Computed values

Al2GeTe (#122) by DFT-LDA -> energy of formation -0.2 eV per atom
TaNi intermetallic (#123) by DFT (PBEsol) -> energy of formation -0.2 eV per atom